Calculated properties

Calculations on cubic Fr2LiGdI6 (francium lithium gadolinium iodide) [Fm-3m] with r²SCAN+rVV10 yield a convex hull distance ΔE_hull of 0.0 meV atom⁻¹, a ρ_calc of 5.35 g cm⁻³ and an E_form (SOC) of -1.633 eV/atom.